Task: estimate the HSE06+D3 result for tetragonal silver(I) iodide in P4/nmm, no. 129.
Answer: net magnetic moment μ 0.00 μ_B/atom

Task: estimate the vdW-DF-cx result for Nb2MoTe2 in I4/mmm.
Answer: heat of formation -0.26 eV per atom